Computed values

Crystal & Space group & Method & Remark & Result & experiment \\
\hline
GeIrNiZn$_2$ & No. 156 & r²SCAN & - & net moment 0.00 μB/atom & - \\
CdIn$_2$Se$_4$Sn & No. 121 & HSE06 & - & computed least direct gap 0.25 eV & - \\
rhombohedral ErFO & - & HSE06 & 4f levels left out & computed least direct gap 6.91 eV & - \\
ordered Hf$_{0.5}$Ti$_{0.5}$S & No. 187 & r²SCAN & - & net moment 0.00 μB/atom & - \\
BaN$_4$SrTiZr & No. 99 & AFQMC on the volume (with the RPA's size correction and r2SCAN's curve) & - & volume by AFQMC 16.34 Å³ per atom; bulk modulus by AFQMC 106 GPa & - \\
Au$_2$Ta & No. 71 & r²SCAN & - & density 18.57 g/cm³; cohesive energy 4.99 eV/atom; states at Fermi level 0.33 per eV per atom & - \\
Po$_2$Sb$_2$Te & No. 166 & HSE06 & - & computed band gap 0.00 eV & - \\
AgBi$_3$Br$_2$O$_4$ & No. 38 & r2SCANh & - & computed band gap 3.02 eV & - \\
Ag$_2$NbO$_6$Ru & No. 5 & r²SCAN & - & largest atomic moment 1.48 μB; magnetisation 0.00 T; lead of parallel spins over the best other order -48 meV per magnetic atom & - \\
CrF$_6$K$_2$Li & No. 225 & r2SCAN+rVV10 & - & density 3.40 g/cm³; energy above competing phases -43 meV/atom; cohesive energy 4.49 eV/atom & - \\
cubic F$_6$GaKRb$_2$ & - & DD-r2SCANH with spin-orbit coupling & - & excess of the least direct gap over the band gap by DD-r2SCANH 0.00 eV & - \\
La$_5$NiPb$_3$ & No. 193 & r²SCAN & - & density 7.87 g/cm³; energy above competing phases 42 meV/atom; cohesive energy 4.32 eV/atom; states at Fermi level 0.77 per eV per atom & - \\
Fe$_3$LaSi & No. 129 & GGA-PBE & - & largest atomic moment 2.35 μB; magnetisation 0.00 T; size of the spin polarisation at Fermi level 0.0 %; lead of parallel spins over the best other order -3 meV per magnetic atom & - \\
cubic O$_3$Re(111) surface & - & GGA-PBE & - & work function 6.04 eV & O3Re (Pm-3m): work function 6.75 eV (polycrystalline thin film) \\
Sr2MnMoO6 & P21/c & r²SCAN & - & density 5.53 g/cm³; energy above competing phases -3 meV/atom; cohesive energy 5.63 eV/atom & Sr2MnMoO6 ((NH4)3FeF6 type, Fm-3m): density 5.516 g/cm³ (X-ray density) \\
CuZn2InSe4 & I-42m & r²SCAN & - & net moment 0.00 μB/atom & - \\
Cu$_3$FeO$_8$Pd & No. 5 & r²SCAN & - & net moment 0.00 μB/atom & - \\
Cs$_4$Ge$_4$Pt & No. 82 & GGA-PBE & - & density 4.28 g/cm³; energy above competing phases 0 meV/atom; cohesive energy 2.86 eV/atom & - \\
AgCu$_2$Se$_4$Ta & No. 111 & r2SCAN+rVV10 & - & density 6.28 g/cm³; energy above competing phases 0 meV/atom; cohesive energy 4.35 eV/atom & - \\
Y2NiSi2 & Cmcm & r²SCAN & - & net moment 0.04 μB/atom & - \\
Cl$_6$CrCs$_2$Mn & No. 139 & r2SCAN+rVV10 & - & net moment 0.00 μB/atom & - \\
CaFeH$_6$Rb$_2$ & No. 225 & GGA-PBE & - & volume 13.4 Å³/atom & - \\
UPtGe & I41md & r²SCAN & - & density 13.14 g/cm³; energy above competing phases 54 meV/atom; cohesive energy 5.82 eV/atom; states at Fermi level 0.64 per eV per atom & - \\
CaZnSn & P63/mmc & HSE06 & - & computed band gap 0.00 eV & - \\
B2 ZnZr & - & r²SCAN & - & energy of formation -0.32 eV/atom & - \\
BeCaH$_4$ & No. 88 & PBE0 & - & computed least direct gap 5.38 eV; density 1.57 g/cm³ & - \\
LiLuO2 & C2/m & r²SCAN & - & energy of formation -3.15 eV/atom & - \\
HfK$_2$Se$_3$ & No. 36 & GGA-PBE & - & density 4.09 g/cm³; energy above competing phases -125 meV/atom; cohesive energy 4.02 eV/atom & - \\
BBaF$_7$Zn & No. 11 & r2SCAN+rVV10 & - & shear modulus 22 GPa; Young's modulus 58 GPa & - \\
GeRb$_2$Se$_3$ & No. 12 & HSEsol & - & net moment 0.00 μB/atom & - \\
Cu$_6$S$_8$TaV & No. 115 & r²SCAN & - & volume 20.1 Å³/atom & - \\
CsMo$_2$NbS$_3$ & No. 11 & r2SCAN+rVV10 & - & shear modulus 18 GPa; Young's modulus 46 GPa & - \\